Computed values

With r²SCAN+rVV10, we obtain for SnGe2Se3 (P21/m) a selenium 4p occupation number per atom of 4.4 and an occupied Se 4p band centre relative to the VBM of -3.22 eV. With DFT (r2SCAN), we obtain for Sc5Ir4Ag (P4/mmm) a scandium 3d occupation number per atom of 1.9, a centroid of the occupied Sc 3d PDOS (EF = 0) of -2.81 eV, an iridium 5d occupation number per atom of 8.1, a centroid of the occupied Ir 5d PDOS (EF = 0) of -3.11 eV, a silver 4d occupation number per atom of 9.8 and a centroid of the occupied Ag 4d PDOS (EF = 0) of -5.37 eV. Calculations on Ni2BiTe (nickel bismuth telluride) (Pbcm) with DFT (r2SCAN) yield a nickel 3d occupation number per atom of 8.9, a centroid of the occupied Ni 3d PDOS (EF = 0) of -1.87 eV, a bismuth 6s occupation number per atom of 1.9, a centroid of the occupied Bi 6s PDOS (EF = 0) of -11.25 eV, a bismuth 6p occupation number per atom of 3.3 and a centroid of the occupied Bi 6p PDOS (EF = 0) of -3.60 eV. Calculations on orthorhombic AgTaO3 with DFT (r2SCAN) yield a silver 4d occupation number per atom of 9.9, an occupied Ag 4d band centre relative to the VBM of -1.36 eV, a tantalum 5d occupation number per atom of 2.3, an occupied Ta 5d band centre relative to the VBM of -4.68 eV, an oxygen 2p occupation number per atom of 5.0 and an occupied O 2p band centre relative to the VBM of -3.23 eV. Calculations on Ba2PdCmO6 (Fm-3m) with DFT (r2SCAN) yield a Cm 5f orbital occupancy per atom of 6.9, a band center ε_5f − EF of occupied Cm states of -1.84 eV, an oxygen 2p occupation number per atom of 4.9 and a centroid of the occupied O 2p PDOS (EF = 0) of -2.50 eV. With r²SCAN+rVV10, we obtain for C12H24AgI3S6 (C2/m) an iodine 5p occupation number per atom of 5.2 and an occupied I 5p band centre relative to the VBM of -2.27 eV. Calculations on Ba2MgRh4Sb3 (barium magnesium rhodium antimonide) (P-4m2) with DFT (r2SCAN) yield an antimony 5p occupation number per atom of 3.7 and a centroid of the occupied Sb 5p PDOS (EF = 0) of -3.50 eV. With r²SCAN+rVV10, we obtain for C8H7N3O3S (P-1) a carbon 2p occupation number per atom of 2.5, an occupied C 2p band centre relative to the VBM of -5.30 eV, a hydrogen 1s occupation number per atom of 0.7, an occupied H 1s band centre relative to the VBM of -4.98 eV, an oxygen 2p occupation number per atom of 4.4 and an occupied O 2p band centre relative to the VBM of -3.70 eV. Calculations on K2TlCeS4 (potassium thallium cerium sulfide) (P2/m) with r²SCAN+rVV10 yield a potassium 3p occupation number per atom of 6.0, a centroid of the occupied K 3p PDOS (EF = 0) of -14.00 eV, a thallium 6s occupation number per atom of 1.3, a centroid of the occupied Tl 6s PDOS (EF = 0) of -6.34 eV, a thallium 6p occupation number per atom of 1.4 and a cerium 5d occupation number per atom of 1.8. Calculations on K4Bi2O5 (P-1) with DFT (r2SCAN) yield a potassium 3p occupation number per atom of 6.0, an occupied K 3p band centre relative to the VBM of -12.34 eV, a bismuth 6s occupation number per atom of 1.5, an occupied Bi 6s band centre relative to the VBM of -8.28 eV, a bismuth 6p occupation number per atom of 1.7 and an occupied Bi 6p band centre relative to the VBM of -2.60 eV. Calculations on C7H7NO4 (Pna2_1) with r²SCAN+rVV10 yield a nitrogen 2p occupation number per atom of 1.9 and an occupied N 2p band centre relative to the VBM of -7.96 eV. With r²SCAN+U, we obtain for InPuVCl6 (indium plutonium vanadium chloride) (P-31c) a vanadium 3d occupation number per atom of 3.6, an occupied V 3d band centre relative to the VBM of -0.84 eV, a chlorine 3p occupation number per atom of 5.4 and an occupied Cl 3p band centre relative to the VBM of -3.47 eV. With DFT (r2SCAN), we obtain for the Mg-Au-Al compound MgAu3Al (Pmmm) a gold 5d occupation number per atom of 9.7, a centroid of the occupied Au 5d PDOS (EF = 0) of -5.21 eV, an aluminum 3p occupation number per atom of 2.6 and a centroid of the occupied Al 3p PDOS (EF = 0) of -4.42 eV. With DFT (r2SCAN), we obtain for the Co-Pd-In compound Co4PdIn5 (P4/mmm) a palladium 4d occupation number per atom of 9.4, a centroid of the occupied Pd 4d PDOS (EF = 0) of -3.47 eV, a cobalt 3d occupation number per atom of 8.0, a centroid of the occupied Co 3d PDOS (EF = 0) of -1.89 eV, an indium 5s occupation number per atom of 1.0 and a centroid of the occupied In 5s PDOS (EF = 0) of -6.76 eV. With r²SCAN+rVV10, we obtain for C8H9BrN2O4 (P-1) a carbon 2p occupation number per atom of 2.6, an occupied C 2p band centre relative to the VBM of -5.51 eV, a hydrogen 1s occupation number per atom of 0.6, an occupied H 1s band centre relative to the VBM of -6.08 eV, an oxygen 2p occupation number per atom of 4.4 and an occupied O 2p band centre relative to the VBM of -4.41 eV. With DFT (r2SCAN), we obtain for AcGa(PO4)2 (P-3) a gallium 4s occupation number per atom of 0.5, an occupied Ga 4s band centre relative to the VBM of -7.46 eV, a gallium 4p occupation number per atom of 0.8, an occupied Ga 4p band centre relative to the VBM of -5.34 eV, an actinium 6d occupation number per atom of 1.0 and an occupied Ac 6d band centre relative to the VBM of -2.77 eV. With r²SCAN+rVV10, we obtain for ZnIn2Te4 (I-4) a zinc 3d occupation number per atom of 10, an occupied Zn 3d band centre relative to the VBM of -6.85 eV, an indium 5s occupation number per atom of 1.1, an occupied In 5s band centre relative to the VBM of -5.97 eV, an indium 5p occupation number per atom of 1.8 and a tellurium 5s occupation number per atom of 1.8. With r²SCAN+rVV10, we obtain for At1 Cd1 Sb1 (P2_1/m) an astatine 6p occupation number per atom of 5.5 and an occupied At 6p band centre relative to the VBM of -2.37 eV. With r²SCAN+rVV10, we obtain for C12H14Cl4CuF2N2 (P21/c) a nitrogen 2p occupation number per atom of 3.9, an occupied N 2p band centre relative to the VBM of -8.49 eV, a hydrogen 1s occupation number per atom of 0.6, an occupied H 1s band centre relative to the VBM of -7.09 eV, a copper 3d occupation number per atom of 9.4 and an occupied Cu 3d band centre relative to the VBM of -2.23 eV. Calculations on LaMn2B6 (lanthanum manganese boride) (Immm) with DFT (r2SCAN) yield a lanthanum 5d occupation number per atom of 2.1, a centroid of the occupied La 5d PDOS (EF = 0) of -4.08 eV, a lanthanum 4f occupation number per atom of 0.3, a centroid of the occupied La 4f PDOS (EF = 0) of -2.20 eV, a manganese 3d occupation number per atom of 5.7 and a centroid of the occupied Mn 3d PDOS (EF = 0) of -2.85 eV. With r²SCAN+U, we obtain for VO (vanadium oxide) (Pmmn) a vanadium 3d occupation number per atom of 3.6, an occupied V 3d band centre relative to the VBM of -1.62 eV, an oxygen 2p occupation number per atom of 5.1 and an occupied O 2p band centre relative to the VBM of -5.77 eV. With DFT (r2SCAN), we obtain for the Ca-Sc-Pd-Ga compound CaSc2Pd4Ga (R-3m) a scandium 3d occupation number per atom of 1.7, a centroid of the occupied Sc 3d PDOS (EF = 0) of -2.47 eV, a palladium 4d occupation number per atom of 9.4, a centroid of the occupied Pd 4d PDOS (EF = 0) of -3.42 eV, a gallium 4s occupation number per atom of 1.2 and a centroid of the occupied Ga 4s PDOS (EF = 0) of -6.90 eV. With DFT (r2SCAN), we obtain for Sc2AuS (scandium gold sulfide) (Cmcm) a scandium 3d occupation number per atom of 1.9, a centroid of the occupied Sc 3d PDOS (EF = 0) of -2.79 eV, a gold 5d occupation number per atom of 9.5, a centroid of the occupied Au 5d PDOS (EF = 0) of -5.41 eV, a sulfur 3p occupation number per atom of 4.8 and a centroid of the occupied S 3p PDOS (EF = 0) of -5.31 eV. With DFT (r2SCAN), we obtain for V8N (vanadium nitride) (P4_2/mnm) a vanadium 3d occupation number per atom of 3.9, a centroid of the occupied V 3d PDOS (EF = 0) of -1.42 eV, a nitrogen 2p occupation number per atom of 4.1 and a centroid of the occupied N 2p PDOS (EF = 0) of -5.99 eV.